Relaxed structures from a DFT study of interstitial O near the interface of Al2O3 on As-terminated In0.5Ga0.5As(001)

They can include metastable forms and reference structures, such as a clean host or a free molecule. Learned potentials proposed many of the starting structures, and made any amorphous part.

A periodic cell (Al116As112Ga48H8In48O163), relaxed in HSE06:
495
Lattice="11.849 11.7451 0 -11.849 11.7451 0 -0.5169 -0.4714 31.2563" pbc="T T T"
As 4.171 4.734 0.211
As -10.905 12.495 0.234
As 0.94 12.484 0.234
As -3.898 13.816 0.235
As 7.938 13.814 0.23
As 4.159 16.485 0.2
As -3.721 7.742 0.277
As -3.716 19.487 0.277
As -1.189 4.857 0.39
H 5.27 5.772 0.386
As -1.181 16.608 0.4
H 5.259 17.522 0.368
As 0.679 6.518 0.472
As 0.685 18.269 0.484
As -8.375 9.377 0.644
As 3.48 9.378 0.644
As -2.237 9.697 0.643
As 9.611 9.701 0.644
In -6.042 8.738 1.54
In 5.81 8.736 1.542
In -0.037 2.779 1.552
Ga -9.169 11.505 1.613
Ga 2.681 11.505 1.612
In -0.029 14.521 1.55
Ga -3.308 11.76 1.748
Ga 8.532 11.762 1.744
In -6.101 14.714 1.669
In 5.739 14.721 1.66
Ga 2.637 5.745 1.889
Ga -2.828 5.948 1.873
In -0.128 8.628 1.865
Ga 2.64 17.49 1.896
Ga -2.823 17.695 1.879
In -0.13 20.378 1.872
As -7.708 13.091 3.014
As 4.141 13.093 3.011
As -4.453 4.427 3.114
As -1.747 13.158 3.103
As 10.096 13.158 3.1
As -4.449 16.172 3.119
As 4.201 7.219 3.172
As -4.59 10.191 3.203
As 7.258 10.191 3.204
As 4.203 18.967 3.176
As 1.431 4.139 3.282
As 1.41 10.153 3.294
As 1.433 15.882 3.286
As 1.409 21.903 3.3
As -1.682 7.315 3.506
As -1.683 19.063 3.513
In -6.173 11.691 4.635
In 5.674 11.693 4.634
Ga -3.138 14.595 4.59
Ga 8.708 14.597 4.587
In 5.729 5.748 4.682
Ga 2.819 8.662 4.678
In -0.243 11.642 4.654
In 11.602 11.649 4.656
Ga -8.982 14.501 4.677
Ga 2.869 14.498 4.68
In 5.734 17.495 4.683
Ga 2.822 20.41 4.681
In -0.108 5.669 4.761
Ga -3.178 8.778 4.763
Ga 8.667 8.78 4.767
In -0.107 17.414 4.763
As -7.7 10.188 6.142
As 4.146 10.186 6.138
As -10.416 13.066 6.119
As -4.514 13.125 6.085
As 1.437 13.058 6.121
As 7.337 13.124 6.082
As 4.188 4.242 6.164
As -1.8 4.264 6.157
As -4.543 7.249 6.159
As 1.466 7.203 6.17
As 7.298 7.249 6.159
As -1.79 10.216 6.199
As 10.058 10.218 6.2
As -1.8 16.008 6.16
As 4.195 15.985 6.163
As 1.469 18.948 6.17
In -0.147 2.815 7.592
Ga 2.81 5.731 7.617
Ga -3.15 5.784 7.609
In -6.106 8.733 7.635
In -0.166 8.688 7.603
In 5.734 8.732 7.635
Ga -9.073 11.622 7.627
Ga 2.78 11.615 7.632
Ga -3.16 11.684 7.615
Ga 8.689 11.687 7.615
In -6.07 14.547 7.64
In -0.15 14.549 7.588
In 5.789 14.549 7.64
Ga -3.158 17.527 7.608
Ga 2.817 17.475 7.613
In -0.165 20.434 7.602
As -4.495 4.314 9.097
As 1.414 4.306 9.087
As -1.782 7.247 9.09
As 4.151 7.216 9.075
As 1.419 10.149 9.101
As -10.426 10.152 9.094
As -4.499 10.206 9.095
As 7.346 10.203 9.09
As -7.696 13.094 9.098
As -1.765 13.116 9.071
As 4.17 13.084 9.099
As 10.097 13.113 9.067
As 1.426 16.032 9.072
As -4.511 16.063 9.096
As -1.785 18.988 9.08
As 4.162 18.959 9.069
In -0.174 -0.109 10.546
Ga 2.787 2.841 10.547
Ga -3.087 2.855 10.522
Ga -9.058 8.655 10.539
In -0.181 11.64 10.542
Ga -3.115 14.597 10.526
Ga 2.809 14.582 10.538
In -0.208 17.482 10.529
In -6.116 5.768 10.567
In -0.206 5.762 10.562
In 5.715 5.765 10.575
Ga 2.781 8.65 10.552
Ga -3.13 8.742 10.575
Ga 8.713 8.738 10.564
In -6.096 11.641 10.585
In 5.772 11.642 10.598
As 1.393 1.406 11.998
As 1.364 7.237 12.045
As -4.527 7.258 12.013
As -7.652 10.085 11.994
As 4.195 10.084 11.996
As 10.107 10.187 12.049
As -4.503 13.186 12.001
As 1.401 13.153 11.987
As 7.412 13.162 12.002
As -1.76 16.001 12.041
As 1.381 18.946 11.984
As -4.529 18.994 12.007
As -1.748 4.256 12.059
As 4.127 4.293 12.066
As -1.75 10.215 12.066
As 4.164 16.021 12.057
Ga -9.046 11.615 13.315
Ga 2.809 11.627 13.302
Ga -3.167 5.761 13.422
Ga -3.183 17.486 13.423
Ga 2.671 5.714 13.505
Ga -3.122 11.766 13.465
Ga 8.798 11.752 13.491
In 5.877 14.633 13.516
Ga 2.703 17.471 13.462
In -0.165 20.411 13.508
In -0.15 2.822 13.602
In -6.084 8.672 13.592
In -0.158 8.748 13.57
In 5.773 8.671 13.581
In -6.061 14.619 13.551
In -0.146 14.581 13.574
As 4.282 12.959 14.733
As -10.406 10.258 14.821
As -7.7 13.025 14.797
As -1.852 7.201 14.895
As 4.025 7.176 14.936
As -4.443 10.301 14.897
As 7.457 10.26 14.882
As 1.477 10.36 14.921
As -1.828 18.881 14.886
As 4.036 18.899 14.938
As -1.691 1.368 15.149
As -4.51 4.46 15.066
As -1.794 13.193 15.079
As 1.428 16.041 15.083
As -4.556 16.2 15.052
As 1.391 4.281 15.152
Ga 3.051 14.441 16.182
Ga -3.067 8.823 16.33
Ga 8.837 8.786 16.312
Ga -8.993 8.874 16.296
Ga 2.876 8.871 16.319
In 5.736 11.547 16.382
In -6.222 11.577 16.379
Ga -9.056 14.303 16.42
Ga -3.119 2.969 16.469
In -0.32 5.817 16.5
In -0.259 11.608 16.525
Ga -3.166 14.769 16.518
In -0.301 17.506 16.531
In -6.318 5.752 16.59
In 5.506 5.756 16.574
In -11.91 11.529 16.608
As -5.257 8.003 17.529
As 0.755 8.025 17.498
As 6.599 7.995 17.524
As 0.757 19.731 17.504
H -3.406 12.11 17.718
H 8.471 12.127 17.748
As -9.706 12.344 17.781
As -4.528 13.132 17.758
As 1.658 13.073 17.769
As 7.352 13.152 17.768
As -7.266 15.292 17.754
As 4.587 15.326 17.823
As -1.173 9.534 17.927
As -7.149 9.622 17.872
As 4.736 9.615 17.884
As -1.176 21.231 17.924
As -1.85 4.524 18.255
As -1.855 16.207 18.26
O 1.262 14.782 18.413
H 1.071 7.761 18.955
H 1.084 19.465 18.955
Al 2.703 15.654 19.271
Al 3.018 3.946 19.448
Al -0.002 15.324 19.716
O 1.411 4.648 19.755
O -4.99 5.89 19.834
O -2.311 11.421 19.762
O 9.564 11.498 19.754
O -4.969 17.658 19.831
O -0.015 1.945 19.948
Al -0.166 3.733 19.873
Al -4.965 7.813 19.933
Al 6.912 7.852 19.931
O 1.342 16.611 19.876
Al -3.235 5.701 19.983
Al -3.207 17.462 19.964
Al -10.281 12.797 20.078
O -0.032 13.511 20.138
O -4.954 9.576 20.231
O 6.904 9.621 20.212
Al 1.59 12.731 20.249
Al -4.412 13.45 20.193
Al 7.446 13.503 20.205
O -7.37 12.083 20.322
O 4.454 12.144 20.28
O -3.087 7.471 20.412
O -3.073 19.238 20.393
Al -1.462 1.04 20.495
O -2.724 2.331 20.511
Al 8.287 10.678 20.54
O -2.742 14.006 20.523
O 3.825 5.157 20.568
Al -3.576 10.621 20.572
Al -6.274 10.793 20.614
Al 5.561 10.844 20.589
Al -1.517 12.696 20.551
O 3.798 16.855 20.574
Al 4.459 13.781 20.7
O -9.098 14.242 20.667
O 2.671 14.225 20.701
O -5.764 14.513 20.714
O 6.081 14.563 20.684
Al -7.356 13.685 20.792
Al -6.42 5.708 20.868
Al 5.478 5.746 20.883
O 7.066 11.923 20.924
O -4.775 11.881 20.951
Al 2.128 5.822 21.051
O -6.423 7.483 21.101
O 5.44 7.51 21.097
Al 2.168 17.592 21.106
O 1.238 11.465 21.342
O -10.713 11.635 21.285
O 2.619 7.498 21.428
O -0.685 15.558 21.497
O 2.619 19.28 21.453
O -0.703 3.832 21.601
O -3.113 4.939 21.602
O 0.382 6.348 21.607
O -3.092 16.697 21.586
Al -2.035 8.212 21.694
O 0.342 18.178 21.687
Al -2.003 19.996 21.659
O -0.333 8.825 21.905
O -2.746 9.833 21.919
O 9.109 9.873 21.883
O -0.323 20.674 21.862
Al -2.526 3.302 22.014
Al -7.714 8.303 22.034
Al 4.125 8.308 22.021
O -7.139 10.025 22.026
O 4.688 10.043 21.997
Al -2.476 15.061 21.956
O -1.352 0.739 22.27
O -1.357 12.373 22.318
O -5.616 5.112 22.405
Al 1.066 7.779 22.447
Al 0.632 10.315 22.439
Al -11.209 10.421 22.379
O -5.592 16.859 22.397
Al 1.055 19.614 22.427
O 1.992 4.742 22.5
O -7.428 14.388 22.512
O 4.405 14.392 22.477
Al -5.651 15.06 22.461
Al 6.154 15.059 22.451
Al 0.192 4.952 22.642
O -4.037 14.288 22.642
O 7.768 14.269 22.616
O 1.961 16.504 22.551
Al 0.153 16.7 22.565
Al 2.718 3.181 22.728
Al 2.693 14.93 22.679
Al -3.949 5.862 22.919
Al -3.904 17.623 22.914
O -2.616 7.135 23.006
O -2.582 18.914 22.979
O 1.901 9.309 23.101
O -9.94 9.421 23.058
Al 9.725 10.836 23.23
Al -0.441 1.839 23.331
O 1.238 2.423 23.303
Al -2.122 10.8 23.262
Al -0.425 13.545 23.298
O 1.253 14.105 23.271
Al -7.066 10.969 23.586
Al 4.775 10.957 23.577
O -1.721 14.718 23.617
O -1.778 2.967 23.67
O -7.762 7.725 23.742
O 4.113 7.692 23.723
O -5.957 12.48 23.75
O 5.877 12.471 23.757
O -0.448 22.509 23.834
O -0.454 10.655 23.876
O -3.393 11.731 24.029
O 8.453 11.763 24.004
Al -4.368 13.206 24.004
Al 7.451 13.221 24.01
O 1.254 7.172 24.127
O 3.527 12.227 24.116
O -8.312 12.261 24.118
O 1.217 19.083 24.131
O -4.751 18.766 24.24
O -0.418 5.115 24.32
O -4.79 6.995 24.277
O -5.719 14.887 24.312
O 6.11 14.877 24.305
O -0.407 16.891 24.291
O -3.55 4.822 24.374
O -5.741 9.99 24.38
O 6.116 9.979 24.356
Al -7.206 13.681 24.428
Al 4.614 13.668 24.421
O -3.507 16.578 24.372
O 9.04 9.438 24.514
O 3.227 3.299 24.61
Al -3.076 7.673 24.648
Al 2.582 8.489 24.591
Al -9.289 8.58 24.576
O -2.835 9.396 24.555
O 3.21 15.01 24.595
Al -3.044 19.459 24.616
Al -6.492 7.159 24.806
Al 5.405 7.164 24.787
Al -1.914 4.263 24.887
O 3.754 9.931 24.855
O -8.099 9.975 24.861
Al 7.692 10.44 24.941
Al -1.866 15.987 24.859
O -0.023 1.428 25.022
Al -4.164 10.421 24.971
O -0.03 13.115 24.984
Al -5.199 4.632 25.083
Al -5.143 16.368 25.092
Al 1.534 2.415 25.192
Al 1.534 14.106 25.172
O 5.137 5.459 25.263
O 5.072 17.196 25.258
Al 0.806 17.816 25.298
Al 0.852 5.925 25.374
Al -0.123 11.442 25.417
Al -11.974 11.486 25.409
Al 3.017 11.419 25.67
Al -8.836 11.459 25.672
Al 3.635 4.597 25.812
O -3.948 13.393 25.799
O 7.887 13.404 25.802
Al 3.558 16.327 25.788
O 2.461 17.636 25.935
O 2.536 5.899 25.975
O -2.279 6.936 25.967
Al -6.558 9.835 25.999
Al 5.308 9.823 25.982
O 1.355 10.726 25.969
O -10.497 10.754 25.953
O -2.286 18.745 25.965
O 1.01 3.766 26.198
O 0.992 15.399 26.212
O -6.542 8.077 26.327
O 5.33 8.067 26.319
O 2.219 8.416 26.338
O 2.453 13.023 26.267
O -9.397 13.068 26.269
O -6.91 13.719 26.254
O 4.925 13.711 26.251
O 2.235 20.192 26.337
O -1.99 3.44 26.443
O -1.978 15.164 26.418
O -1.52 11.768 26.495
O 10.323 11.796 26.485
Al -2.343 1.661 26.604
O -4.772 10.242 26.606
O 7.099 10.237 26.579
Al -2.325 13.384 26.596
Al -5.289 14.07 26.742
Al 6.539 14.081 26.739
O -5.014 15.83 26.742
O 6.806 15.843 26.733
O 0.317 6.635 26.936
O -7.447 11.117 26.88
O 4.417 11.094 26.867
O 0.297 18.436 26.898
Al -1.235 7.504 27.224
Al -1.249 19.287 27.235
O -0.702 9.21 27.27
O -0.704 20.99 27.271
Al 1.135 9.534 27.36
O 3.484 15.581 27.441
Al 1.135 21.299 27.352
O 3.516 3.84 27.454
Al 2.169 6.97 27.486
Al -8.345 13.771 27.528
Al 3.486 13.761 27.518
Al 2.138 18.723 27.46
Al 1.124 3.666 27.959
Al -1.235 10.784 27.991
Al 10.619 10.818 27.984
Al 1.109 15.382 27.95
Al -6.655 7.605 28.058
Al 5.221 7.605 28.056
Al 7.679 10.016 28.245
Al -2.158 3.706 28.296
Al -5.103 4.833 28.335
O 3.85 6.518 28.277
Al -4.186 10.011 28.266
Al -2.155 15.439 28.269
Al -5.08 16.575 28.341
O 3.818 18.263 28.251
O -2.484 1.933 28.372
O -5.276 6.565 28.437
O -3.489 8.46 28.404
O 8.379 8.467 28.402
O -11.397 11.123 28.385
O 0.446 11.088 28.4
O -2.481 13.668 28.359
O -4.957 13.75 28.408
O 6.887 13.765 28.405
O -5.248 18.308 28.431
O 1.84 2.126 28.592
O -0.488 4.103 28.648
Al -7.109 11.212 28.643
Al 4.746 11.209 28.627
O 1.839 13.849 28.6
O -3.395 4.902 28.749
O 1.706 5.266 28.715
O 1.783 8.423 28.674
O -2.815 11.102 28.708
O 9.038 11.116 28.7
O -0.498 15.833 28.654
O -3.374 16.64 28.748
O 1.677 17.008 28.697
O 1.765 20.182 28.666
O -1.519 6.748 28.823
O 4.713 9.147 28.78
O -7.154 9.151 28.782
O -1.509 18.495 28.824
O -7.406 13.077 28.9
O 4.441 13.068 28.886
Al 3.629 4.877 28.978
O -5.318 11.171 29.02
O 6.54 11.174 28.995
Al 3.599 16.622 28.956
Al -3.42 6.849 29.091
Al -3.406 18.598 29.091
O -8.883 11.033 29.177
O 2.972 11.021 29.165
Al -3.856 12.543 29.191
Al 7.983 12.549 29.186
O -6.413 15.827 29.208
O 5.41 15.825 29.196
Al -0.079 5.734 29.309
Al -10.304 12.203 29.341
Al 1.545 12.183 29.339
Al -0.09 17.457 29.328
Al -8.798 9.271 29.581
Al 3.07 9.265 29.583
Al -6.176 14.085 29.683
Al 5.657 14.086 29.673
H -2.362 9.44 30.464
H 9.488 9.447 30.466

A periodic cell (Al116As112Ga48H8In48O163, charge -1, net moment 1 μB), relaxed in HSE06:
495
Lattice="11.849 11.7451 0 -11.849 11.7451 0 -0.5169 -0.4714 31.2563" pbc="T T T"
As 4.182 4.719 0.204
As -3.717 7.785 0.242
As -10.922 12.469 0.236
As -3.877 13.762 0.206
As 7.953 13.835 0.244
As 4.16 16.488 0.238
As -1.203 4.818 0.321
As 0.669 6.488 0.314
As 0.883 12.422 0.256
As -3.742 19.471 0.328
H 5.275 5.759 0.396
H 5.255 17.529 0.419
As -1.213 16.609 0.487
As -2.206 9.713 0.621
As 0.655 18.267 0.569
As -8.417 9.341 0.674
As 3.458 9.345 0.659
As 9.586 9.688 0.674
In -0.058 2.768 1.536
In -6.063 8.74 1.54
In 5.783 8.716 1.573
Ga -9.196 11.485 1.628
Ga 2.647 11.468 1.629
In -0.046 14.492 1.567
In -6.102 14.689 1.646
Ga -3.302 11.741 1.745
In 5.732 14.7 1.668
Ga 2.588 5.744 1.816
Ga -2.814 5.927 1.817
In -0.086 8.562 1.785
Ga 8.516 11.759 1.752
Ga 2.63 17.481 1.931
Ga -2.852 17.685 1.946
In -0.168 20.376 1.925
As -7.717 13.075 3.003
As 4.118 13.073 3.008
As -4.458 4.425 3.098
As -1.761 13.135 3.121
As 10.083 13.15 3.102
As -4.471 16.134 3.132
As 1.414 4.138 3.249
As 4.165 7.183 3.16
As -4.595 10.176 3.195
As 7.236 10.188 3.214
As 4.198 18.958 3.195
As 1.38 10.103 3.292
As 1.423 15.855 3.301
As 1.391 21.894 3.326
As -1.684 7.307 3.451
As -1.712 19.061 3.565
In -6.187 11.672 4.627
In 5.648 11.681 4.64
Ga -3.153 14.569 4.602
Ga 8.69 14.591 4.579
In -0.131 5.658 4.734
In 5.697 5.722 4.671
Ga 2.802 8.632 4.673
Ga -3.181 8.749 4.741
In -0.256 11.606 4.652
In 11.577 11.641 4.665
Ga -9.005 14.495 4.651
Ga 2.858 14.474 4.689
In 5.729 17.472 4.684
Ga 2.807 20.395 4.694
Ga 8.632 8.78 4.79
In -0.123 17.389 4.772
As -1.814 4.254 6.146
As -7.713 10.173 6.143
As 4.123 10.163 6.136
As 1.422 13.027 6.12
As -10.432 13.059 6.107
As -4.531 13.099 6.087
As 7.316 13.117 6.079
As 4.165 4.219 6.153
As -4.548 7.231 6.152
As 1.444 7.176 6.161
As 7.264 7.229 6.154
As -1.806 10.185 6.194
As 10.034 10.212 6.21
As -1.818 15.987 6.167
As 4.183 15.966 6.165
As 1.451 18.929 6.176
In -0.172 2.794 7.583
Ga 2.79 5.706 7.605
Ga -3.166 5.762 7.608
In -6.119 8.71 7.628
In -0.18 8.662 7.6
In 5.71 8.712 7.636
Ga -9.093 11.612 7.617
Ga 2.763 11.591 7.636
Ga -3.175 11.656 7.61
Ga 8.665 11.679 7.617
In -6.09 14.531 7.629
In -0.165 14.522 7.586
In 5.769 14.53 7.647
Ga -3.183 17.513 7.6
Ga 2.802 17.455 7.614
In -0.189 20.419 7.599
As -4.518 4.298 9.1
As 1.406 4.27 9.068
As -1.794 7.22 9.085
As 4.13 7.19 9.065
As -10.453 10.146 9.083
As 1.403 10.123 9.101
As -4.515 10.181 9.088
As 7.323 10.187 9.084
As -7.713 13.079 9.086
As -1.78 13.089 9.066
As 4.15 13.064 9.102
As 10.066 13.102 9.068
As -4.534 16.047 9.086
As 1.408 16.01 9.068
As 4.146 18.94 9.067
As -1.813 18.975 9.074
In -0.202 -0.12 10.544
Ga -3.126 2.829 10.534
Ga 2.774 2.818 10.543
In -0.214 5.717 10.534
Ga 2.766 8.621 10.549
In -0.194 11.616 10.543
Ga -3.135 14.579 10.509
Ga 2.785 14.561 10.545
In -0.23 17.467 10.515
Ga 2.767 20.392 10.522
In 5.698 5.749 10.571
Ga -3.148 8.715 10.564
Ga 8.688 8.724 10.563
In -6.105 11.634 10.567
In 5.755 11.622 10.601
In 5.707 17.489 10.576
As 1.371 1.393 11.993
As -1.75 4.221 12.036
As -4.536 7.23 12.004
As 1.363 7.171 12.015
As -7.675 10.089 11.962
As 4.185 10.057 11.986
As -1.765 10.178 12.049
As 10.072 10.184 12.049
As 1.385 13.126 11.991
As -4.506 13.164 11.992
As 7.357 13.155 12.027
As -1.784 15.984 12.02
As 1.35 18.943 11.967
As -4.554 18.982 12.008
As 4.128 4.259 12.06
As 4.133 16.002 12.069
Ga -9.06 11.609 13.303
Ga 2.803 11.592 13.305
Ga -3.169 5.71 13.395
Ga -3.195 17.471 13.41
Ga 2.67 5.672 13.501
In -6.092 8.689 13.541
In -0.189 8.659 13.515
Ga -3.117 11.745 13.454
Ga 8.753 11.738 13.502
Ga 2.67 17.472 13.451
In -0.187 20.415 13.498
In -0.174 2.799 13.612
In 5.748 8.654 13.595
In -6.054 14.596 13.552
In -0.179 14.564 13.556
In 5.796 14.59 13.578
As 1.46 10.234 14.823
As -10.434 10.27 14.812
As -7.71 13.012 14.791
As 4.148 12.969 14.809
As -1.872 7.146 14.874
As 4.02 7.123 14.938
As -4.449 10.285 14.872
As 7.396 10.274 14.907
As -1.871 18.9 14.869
As 4.001 18.959 14.867
As -4.512 4.439 15.033
As -1.76 13.129 15.077
As 1.351 16.062 15.062
As -4.535 16.173 15.059
As -1.731 1.357 15.159
As 1.384 4.25 15.151
Ga -3.079 8.789 16.296
Ga 2.863 8.836 16.305
Ga 8.785 8.784 16.313
Ga -8.999 8.904 16.28
Ga 2.794 14.408 16.288
In 5.65 11.55 16.422
In -6.22 11.563 16.358
Ga -9.065 14.275 16.429
Ga -3.164 2.949 16.494
In -6.337 5.808 16.454
In -0.323 5.795 16.498
In -0.173 11.514 16.472
Ga -3.136 14.708 16.49
In -0.332 17.553 16.505
In 5.515 5.722 16.581
In -11.939 11.532 16.611
As -5.263 7.996 17.509
As 0.728 8.004 17.498
As 6.587 7.962 17.545
As 0.751 19.751 17.488
As 4.629 15.377 17.552
H -3.419 12.088 17.7
As 1.782 12.672 17.744
H 8.431 12.102 17.788
As -9.721 12.312 17.784
As -4.527 13.123 17.751
As 7.315 13.134 17.822
As -7.272 15.26 17.761
As -1.214 9.506 17.876
As -7.146 9.619 17.859
As 4.699 9.564 17.892
As -1.202 21.225 17.908
As -1.822 4.502 18.273
As -1.811 16.255 18.294
H 1.069 19.463 18.939
H 1.028 7.735 18.956
Al 3.105 15.731 19.293
Al 3.031 3.919 19.471
O -2.277 11.528 19.718
O 1.476 16.402 19.706
O 1.434 4.624 19.796
O -4.922 5.909 19.812
O 9.632 11.481 19.76
O 0.029 13.72 19.841
Al -0.145 3.72 19.916
Al -4.915 7.832 19.915
Al -0.078 15.511 19.928
O -4.937 17.612 19.871
O 0.006 1.933 19.973
Al -3.168 5.73 19.975
Al 6.938 7.805 19.953
Al -3.18 17.408 20.038
Al -10.277 12.761 20.092
O 2.952 14.17 20.14
O -4.902 9.601 20.191
O 6.965 9.58 20.239
Al -4.366 13.483 20.185
O -7.329 12.075 20.304
Al 7.459 13.48 20.281
O -3.066 7.507 20.431
O 4.541 12.015 20.441
Al -1.421 12.845 20.363
O 3.887 16.956 20.394
O -3.056 19.192 20.434
Al -1.434 1.029 20.533
Al 8.365 10.644 20.532
Al -3.524 10.664 20.489
Al 1.559 12.906 20.487
O -2.714 14.111 20.483
O -2.707 2.309 20.559
O 3.855 5.123 20.585
Al -6.229 10.796 20.608
Al 5.673 10.778 20.735
O -9.077 14.202 20.675
O -5.737 14.515 20.724
O 6.05 14.49 20.74
Al -6.351 5.739 20.825
Al 4.469 13.647 20.821
Al -7.327 13.674 20.785
Al 5.504 5.705 20.916
O -4.728 11.9 20.928
O 0.943 11.326 20.958
O 7.166 11.877 20.997
Al 2.195 17.53 21.017
Al 2.165 5.786 21.097
O -6.371 7.501 21.099
O 5.462 7.472 21.128
O -10.75 11.574 21.27
O 2.638 19.241 21.38
O 2.638 7.466 21.458
O -3.056 4.922 21.571
O -0.66 3.786 21.654
O 0.434 6.271 21.679
O -0.573 15.475 21.693
O -3.038 16.637 21.657
O 0.451 17.986 21.708
Al -2.012 19.953 21.707
Al -2.096 8.261 21.775
O -0.302 20.549 21.839
O -0.36 8.729 21.867
O 9.162 9.854 21.894
O -2.697 9.953 21.899
Al -7.715 8.286 22.004
O -7.126 10.011 21.996
Al -2.504 3.29 22.063
Al 4.143 8.274 22.057
O 4.762 9.979 22.097
Al -2.443 14.971 22.075
Al 0.599 10.271 22.247
O -1.294 12.679 22.164
O 1.523 13.605 22.154
O -1.35 0.738 22.314
O -5.609 5.096 22.358
Al 1.057 7.759 22.447
O 2.237 16.504 22.435
O -5.567 16.815 22.429
Al 1.091 19.514 22.382
Al 0.624 22.083 22.358
O -7.395 14.335 22.523
O 4.304 14.382 22.517
Al -5.622 15.013 22.487
Al 6.09 15.041 22.492
O 2.08 4.719 22.554
O 7.758 14.3 22.645
Al 0.274 4.869 22.712
O -4.021 14.197 22.659
Al 2.761 3.14 22.771
Al -3.943 5.762 22.87
Al -2.012 11.224 22.938
Al 2.551 14.87 22.929
Al 0.391 16.595 22.852
O -2.797 7.155 23.024
O 1.889 9.349 23.022
O -9.921 9.366 23.011
Al -3.886 17.582 22.958
O -2.622 18.912 23.03
Al -0.086 13.847 23.073
Al -0.432 1.853 23.349
O 1.246 2.438 23.315
Al 9.71 10.827 23.258
Al -7.051 10.926 23.57
Al 4.784 10.98 23.635
O -1.744 2.991 23.732
O -7.783 7.704 23.72
O -0.515 10.678 23.664
O -1.702 14.673 23.734
O 4.079 7.69 23.762
O -5.926 12.417 23.781
O 5.89 12.528 23.76
O -0.458 22.417 23.824
O 0.921 15.157 23.877
O -3.335 11.639 23.994
O 8.466 11.775 24.05
Al -4.331 13.123 24.03
Al 7.477 13.243 24.032
O -8.296 12.225 24.121
O 1.227 19.06 24.115
O 1.188 7.295 24.176
O 3.559 12.238 24.2
O -3.517 4.779 24.33
O -5.726 9.897 24.319
O -5.711 14.852 24.332
O 6.066 14.964 24.333
O -4.792 18.74 24.279
O -0.344 5.119 24.379
O 6.122 10.046 24.433
Al -7.177 13.631 24.449
O -3.531 16.56 24.419
O -0.554 17.105 24.408
O -4.891 6.721 24.496
O 9.009 9.44 24.527
Al 4.623 13.688 24.489
Al -9.301 8.571 24.558
Al 2.55 8.571 24.581
O 0.395 12.97 24.595
O -8.601 14.978 24.633
O 3.181 14.926 24.741
Al -3.099 19.46 24.666
Al 5.364 7.139 24.822
Al -3.145 7.445 24.768
O -8.088 9.943 24.844
Al -6.603 7.124 24.867
O -2.904 9.112 24.882
O 3.75 9.939 24.889
Al -4.112 10.279 24.89
Al -1.869 15.991 24.901
O 0.026 1.345 24.99
Al -1.891 4.339 24.957
Al 7.704 10.467 25.012
Al -5.228 4.787 25.066
Al -5.178 16.356 25.106
Al 1.557 2.335 25.223
Al -0.039 11.433 25.187
O 5.084 5.431 25.28
O 4.928 17.186 25.323
Al 0.774 6.099 25.433
Al -11.983 11.422 25.394
Al 1.455 14.172 25.39
Al 0.673 17.965 25.38
Al -8.822 11.409 25.679
Al 3.003 11.436 25.72
Al 3.572 4.565 25.819
O -3.91 13.356 25.794
O 7.893 13.445 25.817
O 1.347 10.649 25.89
O -10.497 10.692 25.929
Al 3.48 16.313 25.873
O 2.446 5.853 25.992
O -2.171 6.643 25.957
Al -6.525 9.826 25.965
Al 5.307 9.821 26.032
O 2.276 17.53 26.022
O -2.382 18.826 26.071
O 1.036 3.606 26.278
O 5.332 8.06 26.345
O 2.225 8.366 26.338
O -9.368 12.993 26.306
O -6.875 13.635 26.262
O 4.943 13.714 26.312
O 2.213 20.129 26.325
O -6.584 8.083 26.356
O -1.321 11.923 26.372
O 2.43 12.99 26.415
O -1.989 3.461 26.484
O -4.793 10.275 26.533
O 10.333 11.819 26.491
O -2.013 15.203 26.485
Al -2.333 1.694 26.62
O 7.117 10.216 26.644
Al -2.298 13.424 26.595
O 0.795 15.212 26.555
O -5.055 4.188 26.715
Al -5.263 14.037 26.726
Al 6.553 14.167 26.732
O -5.026 15.805 26.753
O -7.45 11.041 26.893
O 4.409 11.074 26.924
O 0.218 18.527 27.001
O 0.275 6.644 27.125
O -0.699 9.226 27.213
Al -1.459 7.6 27.282
Al 1.139 9.49 27.332
O -0.729 21.033 27.315
Al 1.122 21.273 27.349
O 3.584 3.793 27.447
Al -1.355 19.356 27.35
Al 2.229 6.95 27.515
Al -8.3 13.72 27.538
O 3.459 15.568 27.52
Al 2.079 18.695 27.515
Al 3.496 13.755 27.602
Al -1.134 10.861 27.847
Al 1.142 3.597 28.008
Al 10.645 10.878 28.011
Al -6.706 7.607 28.082
Al 5.252 7.592 28.08
O -3.309 8.368 28.118
Al -4.085 9.95 28.111
Al 1.058 15.313 28.224
Al -2.145 3.729 28.342
Al -5.117 4.879 28.332
O 3.895 6.483 28.268
Al 7.708 10.018 28.304
Al -2.159 15.413 28.328
Al -5.069 16.549 28.349
O 3.781 18.247 28.262
O -2.455 1.943 28.399
O -11.356 11.142 28.378
O 0.527 11.058 28.377
O -2.441 13.625 28.372
O -4.915 13.687 28.384
O 6.92 13.821 28.4
O -5.287 6.62 28.46
O 8.41 8.462 28.472
O -2.745 11.071 28.534
O -5.226 18.288 28.457
O -0.463 4.132 28.638
Al -7.062 11.136 28.649
O 1.911 2.097 28.652
O 1.782 5.218 28.687
O 1.832 8.418 28.675
O 9.06 11.135 28.731
Al 4.779 11.229 28.675
O 1.763 20.193 28.677
O -3.413 4.924 28.755
O -7.166 9.133 28.846
O 4.753 9.123 28.821
O 1.893 13.826 28.803
O -3.383 16.605 28.805
O 1.635 17.008 28.809
O -1.562 6.76 28.862
O -7.342 13.011 28.898
O 4.492 13.074 28.939
O -0.549 15.814 28.87
O -1.549 18.498 28.92
Al 3.663 4.829 28.964
Al -0.012 5.839 29.028
O -5.227 11.054 28.977
O 6.57 11.193 29.034
Al 3.584 16.62 29.01
Al -3.414 6.842 29.094
Al -3.823 12.461 29.143
O -8.847 11.024 29.226
Al 8.002 12.581 29.189
O -6.379 15.776 29.224
O 5.42 15.859 29.219
Al -3.43 18.578 29.16
O 3.032 11.019 29.258
Al 1.575 12.132 29.405
Al -10.262 12.182 29.37
Al -0.134 17.472 29.427
Al -8.816 9.272 29.621
Al 3.107 9.254 29.606
Al -6.121 14.031 29.666
Al 5.702 14.121 29.683
H -2.373 9.51 30.436
H -2.366 21.158 30.499
